First-principles data

r2SCAN meta-GGA gives one impact of a neutral 25 eV Ar atom on clean Ge(100) (p(2×2), buckled dimers) (incident along the normal, on a line that passes 0.78 Å from Ge 3.0 Å below the top and 1.28 Å from Ge 4.4 Å below the top, slab at 0 K) (remark: not checked against measurements; not converged with the k-mesh; one trajectory, not a mean) a post-impact energy of the relaxed slab and all species leaving it, kinetic energy excluded, with respect to the original slab and the isolated projectile of 2.22 eV.

r2SCAN meta-GGA gives one impact of a neutral 50 eV Ar atom on chlorinated m-HfO2(-111) with 2.3 singly coordinated and 6.9 bridging Cl per nm² (incident along the normal, aimed at a point 0.1 Å from the middle of the widest gap between the top atoms, on a line that passes 0.14 Å from O 0.6 Å below the top and 1.89 Å from Hf 0.1 Å below the top, slab at 0 K) (remark: not checked against measurements; the slab is thin for this impact; one trajectory, not a mean) a long-term energy change, relaxed Ar-bearing slab and sputtered species at rest, relative to the intact slab plus the free Ar projectile of 6.28 eV.

r2SCAN meta-GGA predicts that one impact of a neutral 25 eV Ar atom on single-silanol α-cristobalite SiO2(101) (4.9 nm⁻²) dosed with 2.5 nm⁻² HCl (incident along the normal, aimed at a point 0.1 Å from the highest Si atom, on a line that passes 1.16 Å from H 0.5 Å above the top and 0.81 Å from O 0.1 Å below the top, slab at 0 K) (remark: not checked against measurements; a longer run might end differently; one trajectory, not a mean) has a post-impact energy of the relaxed slab and all species leaving it, kinetic energy excluded, with respect to the original slab and the isolated projectile of 0.61 eV.